Formula; Symmetry; System; Method; Remark; Result
Nb2Pt3 (011); #71; top layer Pt, then Pt and Nb and, on the other side, top layer Pt, then Nb; r²SCAN; -; "averaged surface energy E_surf 2.69 J m⁻²; average of the principal surface stresses (mean of both faces, tension positive) 2.9 N/m"
Li4GeO4; Cmcm; (110) surface, ending in Li over 2 Li, from the bulk band edges; HSE06; -; E_vac − E_VBM 6.2 eV
Mg3ZnTe4; #215; Mg self-interstitial (Mg_i); HSE06; further charges may be stable; "(+1/+2) level relative to the valence band maximum 2.25 eV; (+1/+2) level's depth below the conduction band minimum 0.58 eV; (0/+1) level relative to the valence band maximum 2.48 eV; donor ionization energy (0/+1) 0.34 eV"
stannite-type Cu2CdSnTe4 (110); -; top layer CdSnTe2, then Cu2Te2, from the bulk band edges; r²SCAN+rVV10; -; electron affinity 4.9 eV